When Mg on Zr's site next to interstitial H in monoclinic ZrO2 [P21/c] (charge 0, spin 1/2, about C1 symmetry, nucleus: Zr with 7 O at 2.05 to 2.31 Å, 2.12 Å from the atom with the most spin) is calculated with PBEsol on HSE06 geometries (remark: this charge is never the stable one; the isotropic part is numerically unsure by about 3 MHz; the isotropic part lacks core polarization), the isotropic hyperfine parameter a for zirconium-91 is 7.20 MHz.
When Al on Hf's site next to interstitial H in HfZrO4 [Pc] (polar orthorhombic phase, Hf and Zr in alternate (001) planes, charge +1, spin 1/2, about C1 symmetry, nucleus: Zr with 7 O at 2.04 to 2.29 Å, 2.28 Å from the atom with the most spin) is calculated with PBEsol on HSE06 geometries (remark: a lower, rearranged state exists; the isotropic part is numerically unsure by about 3 MHz; the isotropic part lacks core polarization), the isotropic hyperfine parameter a for zirconium-91 is 7.22 MHz.